Simulation summary

## Ba3Mn2O8 in R-3m
r²SCAN+U results
net magnetization: 0.00 μ_B/atom

## Tl2GeSiTe4 in I-42m
r²SCAN+rVV10 results
net magnetization: 0.00 μ_B/atom

## cubic FeRhGe in #216
DFT-r2SCAN results
net magnetization: 1.00 μ_B/atom

## Gd2AuON in I-4m2
DFT-r2SCAN results
net magnetization: 0.00 μ_B/atom

## trigonal Bi₂SeS₂ in #156
r²SCAN+D4 results
net magnetization: 0.00 μ_B/atom

## cubic MoSI in #216
r²SCAN+D4 results
net magnetization: 0.00 μ_B/atom

## tetragonal NaSn₂Cl₅ in #140
r²SCAN+rVV10 results
net magnetization: 0.00 μ_B/atom

## La2MgO2Se2 in P42/nmc
DFT-PBE results
net magnetization: 0.00 μ_B/atom

## orthorhombic Na₂PdAs₂ in #63
r²SCAN+rVV10 results
net magnetization: 0.00 μ_B/atom

## monoclinic GeB₄O₈ in #15
r²SCAN+rVV10 results
net magnetization: 0.00 μ_B/atom

## tetragonal K₂HgO₂ in #139
DFT-PBE results
net magnetization: 0.00 μ_B/atom

## Mg2Co3O5 in P-1
r²SCAN+U results
net magnetization: 0.60 μ_B/atom

## LaIn2 in P6/mmm
DFT-r2SCAN results
net magnetization: 0.00 μ_B/atom

## monoclinic aluminum orthoniobate in #12
DFT-HSE06 results
net magnetization: 0.00 μ_B/atom

## monoclinic Mn₃Fe₂F₁₂ in #13
r²SCAN+U results
net magnetization: 0.29 μ_B/atom

## orthorhombic RbEuCl₃ in #62
DFT-PBE results
net magnetization: 1.40 μ_B/atom

## orthorhombic WIr in #63
DFT-PBE results
net magnetization: 0.00 μ_B/atom

## cubic Cs₂MgSi₄ in #216
DFT-r2SCAN results
net magnetization: 0.00 μ_B/atom

## monoclinic Tl₂PbZrSe₄ in #15
r²SCAN+rVV10 results
net magnetization: 0.00 μ_B/atom

## orthorhombic RbKS in #62
r²SCAN+rVV10 results
net magnetization: 0.00 μ_B/atom

## IrTeCl in Pmn21
r²SCAN+D4 results
net magnetization: 0.00 μ_B/atom

## orthorhombic AgBaOBr in #51
DFT-PBE results
net magnetization: 0.00 μ_B/atom

## KLiO in Cmce
DFT-r2SCAN results
net magnetization: 0.00 μ_B/atom

## tetragonal K₄AlCr₂F₁₂ in #131
r²SCAN+U results
remark: the magnetic order is undecided
net magnetization: 0.37 μ_B/atom

## orthorhombic CaCo₄O₅ in #58
r²SCAN+U results
net magnetization: 0.00 μ_B/atom

## Cs2TlFeO4 in C2221
DFT-r2SCAN results
net magnetization: 0.00 μ_B/atom

## rhombohedral Bi₄Te₃Se₃ in #166
r²SCAN+rVV10 results
net magnetization: 0.00 μ_B/atom

## tetragonal SrMg₂Ge₂ in #139
DFT-r2SCAN results
net magnetization: 0.00 μ_B/atom

## hexagonal Rb₂Nb₃Tc₃Te₆ in #174
DFT-PBEsol results
net magnetization: 0.00 μ_B/atom

## orthorhombic NiHfS₂ in #62
DFT-r2SCAN results
net magnetization: 0.00 μ_B/atom

## rhombohedral HgB₂S₄ in #148
r²SCAN+rVV10 results
net magnetization: 0.00 μ_B/atom

## orthorhombic TcMn₆Ir₆ in #47
DFT-r2SCAN results
net magnetization: 0.00 μ_B/atom